Computed values

reaction Ru(C6H6)(chd)* + O* → Ru(C6H6)* + cyclo[CH(O)CH2CH2CHCHCH]* on Ru(10-15), chd: 1,3-cyclohexadiene by harmonic transition-state theory on r2SCAN+rVV10//rev-vdW-DF2 (remark: the same calculation in rev-vdW-DF2 missed its lab check on barriers; only an estimate, as no saddle converged) → common logarithm of the rate constant of the forward reaction in s⁻¹ per site, at 200 °C and unit coverages -9.8, common logarithm of the rate constant of the forward reaction in s⁻¹ per site, at 300 °C and unit coverages -5.6, common logarithm of the rate constant of the forward reaction in s⁻¹ per site, at 400 °C and unit coverages -2.7, log10(k$_{rev}$/s⁻¹) at 300 °C, per site at unit coverages -11.1
reaction Ir(EtCp)(cod)* → Ir(cyclo[CCH2CH2CHCHCH2CH2CH])(EtCp)* + H* on Ir(111) precovered with 1.2 (EtCp) per nm², 1.61 nm² cell, cod: 1,5-cyclooctadiene by harmonic transition-state theory on r2SCAN+rVV10//rev-vdW-DF2 (remark: the same calculation in rev-vdW-DF2 missed its lab check on clean surfaces' barriers; may be too fast, as any rise to the separated fragments isn't counted) → log10(k$_{1}$/s⁻¹), forward step, T = 200 °C 7.5, log10(k$_{1}$/s⁻¹), forward step, T = 300 °C 8.4, log10(k$_{1}$/s⁻¹), forward step, T = 400 °C 9.1
the reaction CH3C(CH2)OH* → CH3C(CH)OH* + H* on Rh(111) by harmonic transition-state theory on RPBE//rev-vdW-DF2 → log10(k$_{1}$/s⁻¹), forward step, T = 200 °C 9.4, log10(k$_{1}$/s⁻¹), forward step, T = 300 °C 10.1, log10(k$_{1}$/s⁻¹), forward step, T = 400 °C 10.5, log10(k$_{rev}$/s⁻¹) at 300 °C, per site at unit coverages 8.1, common logarithm of the reaction probability per molecule striking the surface from the gas at 300 °C -7.3
loss of one H atom from adsorbed COOH to the Mo(111) surface, leaving CO$_{2}$* and H* by harmonic transition-state theory on r2SCAN+rVV10//rev-vdW-DF2 (remark: the same calculation in rev-vdW-DF2 missed its lab check on barriers) → log10(k$_{1}$/s⁻¹), forward step, T = 200 °C 9.1, log10(k$_{1}$/s⁻¹), forward step, T = 300 °C 9.8, log10(k$_{1}$/s⁻¹), forward step, T = 400 °C 10.2, log10(k$_{rev}$/s⁻¹) at 300 °C, per site at unit coverages -1.1